Calculated properties

crystal	space group	system	theory	vacuum work function [eV]
CaPd4Si2	P42/mnm	(110) surface	r²SCAN	4.69
intermetallic Mn2CuAl (101)	P4/mmm	-	r²SCAN	4.19
Ba2Tc3O8 (barium technetium oxide)	Cmmm	(20-1) surface	r²SCAN	3.35
ThCr2Si2C	P4/mmm	(102) surface	r²SCAN	3.80
Fe3Co4B3 (iron cobalt boride)	P63mc	(10-10) surface	r²SCAN	4.34
intermetallic MoMn (211)	Fd-3m	-	r²SCAN	4.02
half-Heusler LiInSn (110)	F-43m	-	r²SCAN+rVV10	3.82
alpha-Ta3P (120)	-	-	r²SCAN	4.05
intermetallic Mn4Co4Ni (10-11)	P-3m1	-	r²SCAN	3.85
Ti4Fe2Pd3Sn4	P42/nmc	(103) surface	r²SCAN	4.06
Ag4TeO5	P-1	(010) surface	r²SCAN	5.41
Y4MgIrSi2 (yttrium magnesium iridium silicide)	I4/mcm	(321) surface	r²SCAN	3.19
intermetallic MgTi4Mn2 (01-15)	R-3m	-	r²SCAN	3.51
In2BiSb (indium bismuth antimonide)	P2/m	(001) surface	r²SCAN+rVV10	4.43
intermetallic ThMnAl (211)	Imma	-	r²SCAN	3.47
ZrTiCr2SnGe (010)	Pmc21	-	r²SCAN	3.99
SrGe4 (strontium germanide)	R-3m	(0001) surface	r²SCAN	4.66
K5Ti6Te12	C2/m	(001) surface	r²SCAN+rVV10	1.32
ThMn2Al3	P6/mmm	(11-21) surface	r²SCAN	4.03
intermetallic MnFe3Al (011)	P21/c	-	r²SCAN	3.99
intermetallic ThCo3 (10-11)	R-3m	-	r²SCAN	2.91
TiMoC2 (titanium molybdenum carbide)	R-3m	(10-14) surface	r²SCAN	3.88
half-Heusler MgCuSb (110)	F-43m	-	r²SCAN	3.92
VW4Si3	I4/mcm	(321) surface	r²SCAN	4.45